DFT results

rVV10 gives Ge2SeS in Pmc21 a heat of formation of -0.34 eV per atom.
DFT (PBEsol) predicts that K2ZnCdSTe2 in Cm has an ε$_{s}$ of 12.1.
HSE06 hybrid DFT predicts that NaSrCaInBr6 in R3 (on the lattice of NaCaCdInBr6) has a theoretical lowest direct bandgap of 3.942 eV.
EAM (force field) gives TiPt$_{2}$Cu in I4/mmm, no. 139 a compression modulus of 207 GPa.